First-principles data

| Crystal | Symmetry | Case | Functional | Remark | Result |
|---|---|---|---|---|---|
| MgBe2Zn2S5 | R3m | Al substituting for Zn (site 2 of 2), 1 in 6 | DFT-PBEsol | doubtful | M<sub>tot</sub> per cell 0.000 μB; maximum local spin moment 0.000 μB |
| Fe<sub>3</sub>Sn | Pm-3m | (111) facet, 4.3 Å thick film | PBEsol+SOC | - | density of states N(E) averaged over approximately E<sub>F</sub> ± 0.2 eV 1.109 states/eV per atom; maximum local spin moment 2.437 μB; largest absolute orbital contribution to an atom's magnetic moment 0.082 μB |
| ordered Ta<sub>0.5</sub>Nb<sub>0.5</sub>W | P4/mmm | (110) facet, 9.1 Å thick film | DFT-HSE06 | - | theoretical VBM–CBM gap 0.00 eV |
| strontium orthosilicate | Fddd | (001) facet, 9.7 Å thick film | DFT-PBEsol | - | electron affinity 2.31 eV |
| TiNi<sub>2</sub>CuAl<sub>2</sub> | Amm2 | V<sub>Al</sub><sup>0</sup> defect (next to 4 Al, 2 Cu, 6 Ni and 2 Ti), relative to the pure elements, supercell of 24 atoms | DFT-PBEsol | - | E<sub>form</sub> 2.18 eV |
| CoPtNi<sub>6</sub> | P-6m2 | H<sub>i</sub><sup>0</sup> defect, 24-atom supercell | HISS | doubtful: the cells may be in different spin or electronic states, so their differences needn't come from the stated change | density of states N(E) averaged over approximately E<sub>F</sub> ± 0.4 eV 0.251 states/eV per atom; spin polarisation of the electronic states near the Fermi level -18.08 %; M<sub>tot</sub> per cell 22.2 μB; maximum local spin moment 2.345 μB |
| rock salt barium oxide | - | Si<sub>O</sub> defect, 3.7% Si substitution | DFT-r2SCAN | doubtful | maximum local spin moment 1.075 μB |
| VMo<sub>2</sub> | Cmcm | Mo<sub>V</sub><sup>0</sup> defect, supercell of 36 atoms, under molybdenum-rich conditions | r2SCAN+SOC | doubtful: it includes the strain energy of another functional's geometry | E<sub>form</sub> -0.13 eV |